Simulation summary

Mg$_2$Hf$_2$SbAs in #63 was studied in HSE06, where its ΔE$_f$ equals -0.54 eV/atom.
Within r²SCAN-L, La6Co2Ni in P-31m (remark: doubtful: it includes the strain energy of another functional's geometry) is found to have a ΔE$_f$ of -0.07 eV/atom.
Within PBEsol+D3(BJ), MgHgZn$_2$Se$_2$S$_2$ in #8 (remark: doubtful: it includes the strain energy of another functional's geometry) is found to have a ΔE$_f$ of -0.70 eV/atom.
Within PBEsol, Cu2Fe2Co2SnGe3 in Pmm2 is found to have a ΔE$_f$ of -0.15 eV/atom.
HfTiNi2Si2 in R3m was studied in HSE06 (remark: doubtful: it includes the strain energy of another functional's geometry), where its ΔE$_f$ equals -0.84 eV/atom.
Within HSE06, MoGaO3 in C2/c (remark: not the ground state) is found to have a ΔE$_f$ of -1.68 eV/atom.
Within r2SCAN, Mn$_4$Co$_8$PbSb$_3$ in #221 is found to have a ΔE$_f$ of -0.12 eV/atom.
MgCu$_2$SiS$_2$Te$_2$ in #42 was studied in PBEsol+D3(BJ), where its ΔE$_f$ equals -0.45 eV/atom.
K$_4$InBr$_4$Cl in #87 was studied in vdW-DF2 (remark: doubtful: it includes the strain energy of another functional's geometry), where its ΔE$_f$ equals -2.04 eV/atom.
Ca$_5$RhPd$_4$ in #123 was studied in PBEsol, where its ΔE$_f$ equals -0.53 eV/atom.
LaSeO in Cmce was studied in PBEsol, where its ΔE$_f$ equals -2.66 eV/atom.
Within PET-OMAD-S (machine-learned potential), MgRh$_2$In in #225 is found to have a ΔE$_f$ of -0.52 eV/atom.